formula & space group & functional & average volume per atom [Å³/atom] \\
\hline
Zr5InSb3 & P63/mcm & r2SCAN & 22.0 \\
Eu$_{6}$ReO$_{12}$ & R$\bar{3}$ & r2SCAN & 14.5 \\
La$_{15}$Mg$_{4}$In & P4/mmm & r2SCAN & 33.6 \\
Mg4Ag2In3 & P-1 & r2SCAN & 20.9 \\
C$_{14}$H$_{8}$O$_{4}$ & P2$_{1}$/c & r2SCAN+rVV10 & 9.2 \\
Ti$_{4}$MnRu$_{5}$ & P4/mmm & r2SCAN & 14.3 \\
Cs$_{2}$Ac$_{2}$PaSe$_{6}$ & C2/m & r2SCAN+rVV10 & 39.6 \\
InIBr & C2 & r2SCAN+rVV10 & 39.9 \\
CaCoSi$_{2}$ & R$\bar{3}$m & r2SCAN & 17.1 \\
Ti$_{3}$FeRu$_{4}$ & P4/mmm & r2SCAN & 14.1 \\
Bi4HgSeS6 & C2/m & r2SCAN+rVV10 & 25.8 \\
Ca$_{2}$Pd$_{3}$Ga$_{4}$Al & P$\bar{4}$m2 & r2SCAN & 18.9 \\
Sr$_{2}$Ir$_{4}$Ge$_{3}$Sb & P$\bar{4}$m2 & r2SCAN & 19.6 \\
CaCrGe$_{2}$O$_{6}$ & P2$_{1}$/c & r2SCAN+U & 12.1 \\
Gd$_{3}$NiGa$_{5}$ & P$\bar{6}$2m & r2SCAN & 19.6 \\
SrMn$_{2}$(PO$_{4}$)$_{2}$ & P$\bar{1}$ & r2SCAN+U & 13.2 \\